DFT results

intermediate in the aqueous cleavage of the Si-O bond of Si(NHSiH3)2(OH)-OSiH3 (a cluster model of silicon oxynitride) by OH⁻, 3 further explicit waters, etchant at 1 mol/L, associative path; at this point: adduct
functional: B3LYP-D4/C-PCM
Si–O distance to the leaving group: 1.783 angstrom

amorphous ternary oxide containing indium and zinc in a mole ratio of 2 to 1, In atom (bonded to 5 O; 2.66 Å from the defect) at an O vacancy holding two H (charge 0; as two H on metals; the missing O was bonded to 4 In; nearest metals In at 2.1 Å, In at 2.2 Å, In at 2.7 Å, In at 3.0 Å and In at 3.5 Å)
functional: HSE06 on r2SCAN geometries
remark: such values missed their lab check, which had only other elements; a learned potential made the glass; the structure isn't a minimum in HSE06
¹¹⁵In quadrupole coupling C_Q (eQV_zz/h): 257 MHz

amorphous Si3N4 with 4.3 NH2 and 4.3 NH per nm², reaction N-H* + HfCp(NMe2)3 → N-Hf(C5H5)(NMe2)2* + HNMe2 (HfCp(NMe2)3 = (cyclopentadienyl)tris(dimethylamido)hafnium) at a full inhibitor layer of butyltrihydroxysilane (bound by Si(nBu)(OH)3 + NH2* → SiC4H11O3* + NH3; 3.4 per nm²), less one molecule per cell,, 1.16 nm² cell
functional: rev-vdW-DF2//r2SCAN+rVV10
remark: not checked against measurements; an unconfirmed saddle; its edge-sharing tetrahedra may be unusually reactive; one patch of a glass that a learned potential made; the reference layer relaxed to a lower form; the slab has a lower form
transition-state energy referenced to the reactants at infinite separation: 1.35 eV
ΔE‡ (from the adsorbed state): 2.47 eV
ΔE_TS, inhibited minus uninhibited surface, each at its best site: 1.65 eV

hydroxylated w-ZnO(0001) with a bridging OH coverage of 5.6 nm⁻², C atom (bonded to H and 2 C; one of 5 alike) of intact adsorbed aniline, coverage 0.92 per nm²
functional: PBEsol ΔSCF on r2SCAN+rVV10 geometries
remark: not checked against measurements; the slab has an unscreened polarization field; a bond of the surface opens
core-level C 1s binding-energy shift (relative to C bonded to H and 2 C in gaseous aniline, 1.39 and 1.40 Å from its heavy neighbours): -1.54 eV

the reaction Al(C2H5)3* → Al(C2H5)2* + C2H5* on Al-terminated γ-TiAl(110)
functional: rev-vdW-DF2
remark: this method missed its lab check; it probably has a faster way to split; a reactant or product has no intact minimum
forward activation barrier from the adsorbed reactant: 0.02 eV
transition-state level on the energy profile, with the gas-phase reactant as zero: -1.12 eV

C2H5(a) → CH3(a) + CH2(a) at the Si-terminated MoSi2(112) surface, tetragonal polymorph
functional: harmonic transition-state theory on rev-vdW-DF2
remark: this method missed its lab check on barriers
log10 of the rate constant of the forward reaction in s⁻¹ at 200 °C: -13.2
log10 of the rate constant of the forward reaction in s⁻¹ at 300 °C: -8.6
log10 of the rate constant of the forward reaction in s⁻¹ at 400 °C: -5.4
log10 of the reverse rate constant in s⁻¹ at 300 °C, per site at unit coverages: -9.1

MoOCl4 on O-precovered Mo(110) (half monolayer, threefold hollows, 2×1 periodicity), coverage 0.89 per nm², intact
functional: r2SCAN+rVV10
remark: partly dissociated, with a bond stretched by over 18%; at best metastable, as a reacted form is lower in r2SCAN+rVV10
E_def,surf: 0.31 eV
E_def(adsorbate): 3.85 eV
E_int between the deformed adsorbate and surface: -7.57 eV
non-local van der Waals contribution to the adsorption energy: -0.74 eV
adsorption-induced change in zero-point energy: 0.00 eV
highest harmonic wavenumber of the adsorbate: 526 cm^-1

amorphous SiO2 with 4.1 OH per 100 Å² of surface, Ge2H6 adsorbed, 1.45 nm² cell
functional: transition-state theory on r2SCAN+rVV10
remark: not checked against measurements; one patch of a glass that a learned potential made; the slab has a lower form
molecular desorption activation energy from the local Arrhenius slope at 250 °C: 0.42 eV
log10(A_des / s⁻¹) for molecular desorption at 250 °C: 15.7
decadic logarithm of the molecular desorption rate constant in s⁻¹ at 150 °C: 10.7
decadic logarithm of the molecular desorption rate constant in s⁻¹ at 250 °C: 11.7
decadic logarithm of the molecular desorption rate constant in s⁻¹ at 350 °C: 12.3
decadic logarithm of the molecular desorption rate constant in s⁻¹ at 450 °C: 12.7

interface-adjacent H interstitial in the Al2O3/Al0.25Ga0.75N(0001) heterostructure, 2.4 Å into the amorphous Al2O3 from interface 1, the Ga face, (0001), of Al0.25Ga0.75N against Al2O3, bonded to 1 O at charge +1, bonded to 3 Al at charge -1, Fermi level at the VBM of Al0.25Ga0.75N, against H2 molecules
functional: DFT (r2SCAN)
remark: one site in one model; not checked against measurements
formation energy of the 0 charge state: 2.27 eV
formation energy of the -1 charge state: 3.17 eV

an isolated pair of neutral O and Zr atoms, lowest electronic state found, classical scattering by the repulsive part of the potential, by centre-of-mass energy
functional: scalar-relativistic r2SCAN
remark: not checked against measurements
σ_m at 100 eV: 2.54 Å²
σ_m at 300 eV: 1.59 Å²
σ_m at 1000 eV: 0.786 Å²
σ_m at 3000 eV: 0.351 Å²

the 180° domain wall on (10-10) in wurtzite BN, the zigzag inversion boundary IDB*
functional: HSE06 on r2SCAN+rVV10 geometries
remark: not checked against measurements
domain wall energy: 827.6 mJ/m²

β-SiC, Si vacancy (V_Si), 3C polytype, charge -1, spin 3/2, about Td symmetry, nucleus: Si with 4 C at 1.88 to 1.89 Å, 4.73 Å from the atom with the most spin, mean of 12 alike
functional: hybrid DFT (HSE06)
remark: the isotropic part lacks core polarization
isotropic ²⁹Si hyperfine parameter A_iso: 0.61 MHz
²⁹Si dipolar hyperfine coupling T (A∥ = a_iso + 2T): -0.06 MHz